{"compound": "tetragonal BiTi2", "space_group": "I4/mmm", "system": "(100) in-plane biaxial strain of +3%, no out-of-plane cell relaxation", "method": "HISS", "remark": "doubtful: the cells may be in different spin or electronic states, so their differences needn't come from the stated change", "average DOS within approximately ±0.2 eV of the Fermi level [states/eV per atom]": 0.496, "strain energy per atom [meV atom⁻¹]": 25.68}
{"compound": "rhombohedral ordered Sn0.4Si0.2Ge0.4", "space_group": "R3m", "system": "at a pressure of 8 GPa", "method": "rev-vdW-DF2", "average DOS within approximately ±0.2 eV of the Fermi level [states/eV per atom]": 0.120}